Computed values

DFT-r2SCAN run on 3C-CSi (F-43m, #216), substitutional Au on the C site (Au_C), q = +1 (remark: rough, as its electronic state depends on the k-points) finished: on-site force constant of Au along the softest direction = 14.9 eV/Å², middle eigenvalue of the on-site force-constant matrix of Au = 15.2 eV/Å², Au self-force constant along the stiffest principal axis = 20.9 eV/Å²